First-principles data

Crystal & Space group & System & Method & Remark & Result & experiment \\
\hline
Ca$_2$S$_3$Y & C2/m, No. 12 & - & r2SCAN, from the optical spectrum & - & free-carrier plasma energy 3.99 eV & - \\
CsBi5S8 & C2/m & - & r2SCAN+rVV10 & without LO-TO splitting & maximum zone-center phonon frequency (no LO-TO splitting) 295 1/cm & - \\
CoNbTe$_2$ & Cmce, No. 64 & - & r2SCAN+rVV10 & - & mass per unit volume 7.44 g/cc; ΔE vs. competing phases 78 meV per atom; cohesion energy 4.57 eV/atom; density of states at the Fermi energy 0.54 per eV per atom & - \\
K$_2$O$_6$ReSc & Fm-3m, No. 225 & - & r2SCAN meta-GGA & - & mass per unit volume 5.29 g/cc; ΔE vs. competing phases 23 meV per atom; cohesion energy 5.48 eV/atom & - \\
CuRbSe$_4$Y$_2$ & Cmcm, No. 63 & - & r2SCAN+rVV10 & - & ΔE$_f$ -1.76 eV/atom & - \\
HgNb2O6 & C2/m & - & r2SCAN meta-GGA & - & atomic volume 13.6 Å³/atom & - \\
YBeBr & P-3m1 & - & linear response in r2SCAN & - & EPC constant λ calculated with r2SCAN 0.59 & - \\
CaN$_2$Sr$_3$Tl$_2$ & Amm2, No. 38 & wavelength: 830, thickness: 10 & r2SCAN meta-GGA & - & lowest plasma energy ħω_p over all polarisations 0.69 eV; reflectance R at λ = 830 nm 53 %; −ε$_1$/ε$_2$ at 830 nm 0.00; L* 66; a* (redness/greenness) 9; CIELAB yellow-blue coordinate b* -2 & - \\
HoSbZr & I4/mmm, No. 139 & - & r2SCAN+rVV10, from the Fermi surface & - & mean intraband plasma frequency 3.32 eV & - \\
ordered Rb0.5Li0.5Cl & #63 & - & r2SCAN+rVV10 & - & ΔE$_f$ -2.20 eV/atom & - \\
Co$_3$LaO$_6$ & C2/m, No. 12 & - & r2SCAN+U & - & modulus of rigidity (G) 81 GPa; Young's modulus 208 GPa & - \\
CaH$_5$La & R3m, No. 160 & - & DFT (PBEsol) & - & theoretical bandgap 0.45 eV & - \\
Fe2O3 & P21/c & - & r2SCAN+U & - & theoretical bandgap 2.18 eV & Fe2O3 (R-3c): band gap 2.1 eV (300 K) \\
LiV3Au2H4 & P4/mmm & - & r2SCAN meta-GGA & - & mass per unit volume 9.15 g/cc; ΔE vs. competing phases 57 meV per atom; cohesion energy 3.43 eV/atom; density of states at the Fermi energy 0.37 per eV per atom & - \\
Be$_2$Zn & Fd-3m, No. 227 & - & r2SCAN meta-GGA & - & net magnetic moment μ 0.00 Bohr magnetons per atom & - \\
epsilon-Hf$_3$N$_2$ & - & - & r2SCAN meta-GGA & - & smallest principal value of the plasma frequency tensor 3.22 eV; largest principal plasma frequency 4.15 eV; rms group velocity of electrons at the Fermi energy 5.22 10⁵ m/s; ρλ product 20.8 10⁻¹⁶ Ω m²; ρλ figure of merit along the optimum axis 16.9 10⁻¹⁶ Ω m²; resistivity scaling figure of merit ρ$_0$ × λ (worst axis) 23.6 10⁻¹⁶ Ω m² & - \\